Simulation summary

B2 MgAu [Pm-3m]
functional: DFT-PBEsol
remark: not checked against measurements
electron-phonon interaction constant lambda: 0.370
electron–phonon transport coupling parameter: 0.406
Allen-Dynes logarithmic average phonon frequency: 7.96 meV

gamma-TiCu [P4/nmm]
functional: DFT-r2SCAN
remark: not checked against measurements
electron-phonon interaction constant lambda: 0.312
λtr (∥ a): 0.324
λtr along the c axis: 0.319
Allen-Dynes logarithmic average phonon frequency: 19.7 meV

YMgCu4 [F-43m]
functional: DFT-r2SCAN
remark: not checked against measurements
electron-phonon interaction constant lambda: 0.254
electron–phonon transport coupling parameter: 0.255
Allen-Dynes logarithmic average phonon frequency: 15.7 meV

CaCu5 [P6/mmm]
functional: DFT-r2SCAN
remark: not checked against measurements
electron-phonon interaction constant lambda: 0.216
λtr (∥ a): 0.201
λtr along the c axis: 0.228
Allen-Dynes logarithmic average phonon frequency: 15.2 meV